At the N12 level, W$_2$BC$_2$ (Imm2, #44) (remark: doubtful: the cell and its end members may not have kept one structure) shows a formation energy referenced to the Imm2 phases of W$_2$B$_3$ and W$_2$C$_3$ of 4.721 meV/atom.